orthorhombic tungsten phosphide, (001)-oriented surface, 6.3 Å thin film by PBEsol -> density of states N(E) averaged over approximately EF ± 0.2 eV 0.834 states/eV per atom
Cu₂HfP₂ [P-3m1], (0001)-oriented surface, 6.1 Å thin film by r2SCAN -> density of states N(E) averaged over approximately EF ± 0.2 eV 0.168 states/eV per atom
dhcp Al [P63/mmc], (10-10) surface, 4.9 Å film by PBE+D3(BJ) (remark: doubtful) -> density of states N(E) averaged over approximately EF ± 0.2 eV 0.426 states/eV per atom
Pd₃In, slab model of the (100) surface, thickness ≈ 8 Å, indexed as {110} in the underlying tetragonal cell, Mg substituted for the outermost In by PBE -> density of states N(E) averaged over approximately EF ± 0.2 eV 0.649 states/eV per atom
iron (Fe) [Fm-3m] by r2SCAN (remark: doubtful) -> density of states N(E) averaged over approximately EF ± 0.2 eV 1.566 states/eV per atom, Fermi velocity averaged over the Fermi surface 3.830 10⁵ m/s
HfZrN₂ [P4/mmm], (110)-oriented surface, 11.3 Å thin film by PBE -> density of states N(E) averaged over approximately EF ± 0.2 eV 0.309 states/eV per atom
NbCd3, (111) film, about 12 Å thick, with Pb for the outermost Cd by PBEsol -> density of states N(E) averaged over approximately EF ± 0.2 eV 0.626 states/eV per atom
L12 lanthanum tristannide, (111)-oriented surface, 13.7 Å thin film by LDA (remark: doubtful) -> density of states N(E) averaged over approximately EF ± 0.2 eV 0.555 states/eV per atom
MnP-type NiSi [Pnma], (001) surface, 5.5 Å film by revPBE -> density of states N(E) averaged over approximately EF ± 0.2 eV 0.578 states/eV per atom
ZnGeSb2 [P-4m2], sheet, 3 layers by vdW-DF-cx -> density of states N(E) averaged over approximately EF ± 0.2 eV 0.352 states/eV per atom
AuGa [Pnma], (010)-oriented surface, 5.6 Å thin film by r2SCAN (remark: doubtful) -> density of states N(E) averaged over approximately EF ± 0.2 eV 0.299 states/eV per atom
B2 nickel monoaluminide by optB86b-vdW -> density of states N(E) averaged over approximately EF ± 0.2 eV 0.419 states/eV per atom